Computed values

compound; system; theory; remark; xenon partial charge from Bader analysis [e]; greatest distance moved by any atom of the glass [angstrom]; strain energy of the glass network [eV]
a-SiO2; one Xe atom, static, min.-energy site, 1 cell, d(center–nearest atom) = 3.63 Å in pristine glass, min. contact d(Xe···O) = 3.64 Å; r2SCAN+rVV10; a learned potential made the glass; 0.03; 0.01; 0.00